Simulation summary

amorphous Ga2O3, Ga atom (with a share of the trapped electrons; neighbours O at 1.88, 1.88 and 1.97 Å; nearest metal Ga at 2.45 Å; 3.74 Å from the defect) at interstitial H (charge -1; as a hydroxyl; nearest metals Ga at 2.3 Å, Ga at 2.5 Å, Ga at 2.7 Å, Ga at 2.8 Å and Ga at 3.0 Å) / DFT-r2SCAN (remark: not checked against measurements; a learned potential made the glass; metals trap two of the electrons; includes a lasting rearrangement of the glass; without the cell's charged background, about 0.2 eV higher per unit of positive charge; with the core hole its sign may differ) / ΔEB(Ga 1s, initial state) with respect to the pristine-film Ga average -0.05 eV / initial-state Ga 1s core-level binding energy shift relative to the same atom in the defect-free structure -0.22 eV
amorphous Ga-Zn oxide (Ga:Zn = 2:1), Ga atom (bonded to 4 O; 3.31 Å from the defect) at interstitial H (charge -1; as H on metal; nearest metals Ga at 1.6 Å, Zn at 1.9 Å, Ga at 3.0 Å, Ga at 3.3 Å and Ga at 3.6 Å) / DFT-r2SCAN (remark: not checked against measurements; a learned potential made the glass; usually not the lowest form at this charge; includes a lasting rearrangement of the glass; without the cell's charged background, about 0.2 eV higher per unit of positive charge; with the core hole its sign may differ) / ΔEB(Ga 1s, initial state) with respect to the pristine-film Ga average -0.17 eV / initial-state Ga 1s core-level binding energy shift relative to the same atom in the defect-free structure 0.22 eV
amorphous Ga-Zn mixed oxide with a molar Ga-to-Zn ratio of 5:1, Ga atom (bonded to 4 O; 3.98 Å from the defect) at interstitial H (charge -1; as a hydroxyl; nearest metals Zn at 2.3 Å, Ga at 2.3 Å, Ga at 2.4 Å, Ga at 2.7 Å and Ga at 3.0 Å) / DFT-r2SCAN (remark: not checked against measurements; a learned potential made the glass; metals trap two of the electrons; includes a lasting rearrangement of the glass; without the cell's charged background, about 0.2 eV higher per unit of positive charge; with the core hole its sign may differ) / ΔEB(Ga 1s, initial state) with respect to the pristine-film Ga average 0.22 eV / initial-state Ga 1s core-level binding energy shift relative to the same atom in the defect-free structure 0.16 eV
amorphous In-Ga mixed oxide with a molar In-to-Ga ratio of 1:5, Ga atom (bonded to 5 O; 3.84 Å from the defect) at interstitial H (charge -1; as H on metal; nearest metals Ga at 1.6 Å, Ga at 1.9 Å, Ga at 2.6 Å, Ga at 2.9 Å and Ga at 3.0 Å) / DFT-r2SCAN (remark: not checked against measurements; a learned potential made the glass; usually not the lowest form at this charge; without the cell's charged background, about 0.2 eV higher per unit of positive charge; with the core hole its sign may differ) / ΔEB(Ga 1s, initial state) with respect to the pristine-film Ga average 0.13 eV / initial-state Ga 1s core-level binding energy shift relative to the same atom in the defect-free structure -0.04 eV
In-Ga-Zn oxide (amorphous, 3:2:1 metal atomic ratio), Ga atom (bonded to 5 O; 2.49 Å from the defect) at interstitial H (charge +1; as a hydroxyl; nearest metals Ga at 2.5 Å, In at 2.6 Å, In at 2.8 Å, In at 3.1 Å and In at 3.3 Å) / DFT-r2SCAN (remark: not checked against measurements; a learned potential made the glass; without the cell's charged background, about 0.2 eV higher per unit of positive charge; with the core hole its sign may differ) / ΔEB(Ga 1s, initial state) with respect to the pristine-film Ga average 0.17 eV / initial-state Ga 1s core-level binding energy shift relative to the same atom in the defect-free structure 0.28 eV
In-Ga-Zn oxide (amorphous, 1:4:1 metal atomic ratio), Ga atom (bonded to 4 O; 2.66 Å from the defect) at an O vacancy holding two H (charge +2; as one H on metal and a hydroxyl; the missing O was bonded to 1 In, 1 Ga and 1 Zn; nearest metals Ga at 2.1 Å, Zn at 2.2 Å, In at 2.7 Å, Ga at 2.8 Å and Zn at 3.1 Å) / DFT-r2SCAN (remark: not checked against measurements; a learned potential made the glass; without the cell's charged background, about 0.2 eV higher per unit of positive charge; with the core hole its sign may differ) / ΔEB(Ga 1s, initial state) with respect to the pristine-film Ga average 0.12 eV / initial-state Ga 1s core-level binding energy shift relative to the same atom in the defect-free structure 0.27 eV